Simulation summary

crystal, symmetry, case, functional, remark, result
Rb2Al2Se3S, P1, at 1 GPa, WC, -, calculated E_gap 2.8 eV
Ga2Lu, P6/mmm, -, DFT-r2SCAN, -, calculated E_gap 0.0 eV
Sc4BiSe3, Pmmm, +2.4% uniaxial strain along [010], DFT-r2SCAN, -, lattice parameter a 3.935 angstrom; unit cell dimension b 5.768 angstrom; lattice parameter c 7.933 angstrom; density 5.771 g cm⁻³; average nearest-neighbor distance 2.754 angstrom; minimum distance from Bi to its nearest neighbors 2.884 angstrom
Lu2La2SiGeO, Cmcm, -, DFT-HSE06, -, calculated E_gap 0.0 eV
K2MnF4, I4/mmm, -, DFT-PBEsol, -, cell volume per atom 16 Å^3/atom
Sn2PbAu4Ag, Pmm2, -, DFT-PBEsol, -, density of states within about 0.2 eV of the Fermi energy 0.338 states/eV per atom
ZnPb4S5, I4, constrained to the Pb4CdS5 lattice, DFT-r2SCAN, doubtful, effective mass of electrons 0.29 m₀
Cu5NiPt4, P4/mmm, "(001) biaxial strain, ε = +2%", vdW-DF-cx, -, total magnetic moment per atom 0.0 Bohr magnetons per atom
LaCoSn6, P4/mmm, at 1.5 GPa, DFT-HSE06, -, density of states within about 0.2 eV of the Fermi energy 0.560 states/eV per atom
Au5W, P-62m, -, optB88-vdW, doubtful: it includes the strain energy of another functional's geometry, formation enthalpy 0.3 eV/atom
NbV3Ge8, Immm, -, DFT-PBEsol, -, cell volume per atom 15 Å^3/atom
IrLaGe2, Cmcm, -, DFT-r2SCAN, -, lattice parameter a 4.409 angstrom; unit cell dimension b 17.25 angstrom; lattice parameter c 4.392 angstrom; density 9.470 g cm⁻³; average nearest-neighbor distance 2.646 angstrom